DFT results

r²SCAN run on amorphous InGaZnO4, Ga atom (bonded to 5 O; 3.54 Å from the defect) at an O vacancy holding one H (charge -1; as H on metal; the missing O was bonded to 2 In, 1 Ga and 1 Zn; nearest metals In at 2.1 Å, Ga at 2.1 Å, Zn at 2.2 Å, In at 2.3 Å and Zn at 3.3 Å) (remark: not checked against measurements; a learned potential made the glass; it may ionize in a larger cell; metals trap two of the electrons, and in HSE06 such forms are almost never as stable as charge +1; without the cell's charged background, about 0.2 eV higher per unit of positive charge; with the core hole its sign may differ) finished: Ga 1s binding energy shift without final-state effects, relative to the Ga average in the defect-free film = -0.34 eV, Ga 1s BE shift (initial state only, same atom, defective minus pristine) = -0.01 eV
HSE06-D3(BJ)//r²SCAN+rVV10 run on amorphous TiO2 with 4.1 OH per 100 Å² of surface, reaction MoCl5 → MoCl4* + Cl* at a full inhibitor layer of acetic acid (bound by AcOH + OH* → C2H3O2* + H2O; 4.1 per nm²), simulation cell cross-section 1.46 nm² (remark: not checked against measurements; one patch of a glass that a learned potential made) finished: apparent barrier (transition state vs. separated reactants) = -0.45 eV, barrier height measured from the adsorbed state = 0.65 eV, transition-state destabilization by the inhibitor (positive if raised), inhibited minus uninhibited surface at their respective best sites = 1.12 eV, reaction energy to the adsorbed products, relative to the separated reactants = -0.62 eV
transition-state theory on r²SCAN+rVV10 run on clean Si(001)-2×1 with −1.5% in-plane biaxial strain, reaction AsH3(g) → AsH2* + H* (dissociative adsorption) at the two atoms of one dimer (bare Si and bare Si), periodic surface cell, 2.29 nm² (remark: this method missed its lab check on barriers) finished: log10 of the rate constant in s⁻¹ from the adsorbed state at 1000 °C = 10.5
transition-state theory on rev-vdW-DF2//r²SCAN+rVV10 (no better than guessing on published processes) run on clean TiN(100) vs. a-HfO2 with 6.7 OH/nm², initial uptake of MoO2Cl2 after the inhibitor pyridine (100 Pa; a layer with a one-molecule gap in each cell wherever it stays), precursor partial pressure 10 Pa (remark: this method missed its lab check on sticking probabilities; first steps on ideal surfaces, not a film's selectivity; one patch of a glass that a learned potential made; the limits are for a further step that takes 1 s or no time; this approach missed its lab check on selectivity; uptake on TiN(100) is rough) finished: lower limit of log10 of the uptake rate on TiN(100) over that on HfO2 at 250 °C = -4.6, lower limit of log10 of the uptake rate on TiN(100) over that on HfO2 at 400 °C = -7.6, upper bound of the log10 uptake-rate ratio of TiN(100) to HfO2 at 250 °C = 0.0, upper bound of the log10 uptake-rate ratio of TiN(100) to HfO2 at 400 °C = 0.1
r²SCAN+rVV10 run on F-doped silicon oxide (SiOF) with 7 at.% F (amorphous Si36F8O68 model), reaction Si-O + H2 → Si-H + H-O of one molecule with one Si-O bond, at one 1.62 Å bond picked for a low transition state, with the attacked Si bonded to 1 F and 3 O, and the leaving O to 2 Si at an angle of 135° to the bond, with the molecule beside it, before it reacts (remark: the glass is a bond-switching model) finished: r(Si_attacked–O_leaving) = 1.62 Å, distance between the attacked Si and the attacking H of the molecule = 4.44 Å, interatomic distance between the reacting molecule's attacking H and the migrating H = 0.75 Å, distance of the transferred hydrogen atom from the leaving oxygen atom = 4.44 Å
r²SCAN+rVV10 run on HfO2:Yb (12.5 cat%) in the monoclinic P21/c phase with compensating V_O on 3.12% of sites, σ = 0, single SQS configuration, Hf28Yb4O62 (remark: not checked against measurements) finished: direction-averaged optical permittivity = 4.44
transition-state theory on ωB97M-V//r²SCAN+rVV10 run on amorphous SiO2 with 4.1 OH per 100 Å² of surface, isopropanol adsorbed, simulation cell cross-section 1.45 nm² (remark: not checked against measurements; one patch of a glass that a learned potential made; the slab has a lower form) finished: Arrhenius E_a for molecular desorption at 250 °C = 0.96 eV, log10(k_des/s⁻¹) for molecular desorption at 150 °C = 5.8, log10(k_des/s⁻¹) for molecular desorption at 250 °C = 8.0, log10(k_des/s⁻¹) for molecular desorption at 350 °C = 9.5, log10(k_des/s⁻¹) for molecular desorption at 450 °C = 10.5
RPA@PBEsol//r²SCAN+rVV10 run on CO on hydroxylated α-Al2O3(0001) with 15.3 bridging OH per nm², intact molecule, surface coverage 0.73 nm^-2 (remark: not checked against measurements) finished: binding energy to the surface (negative if bound) = -0.09 eV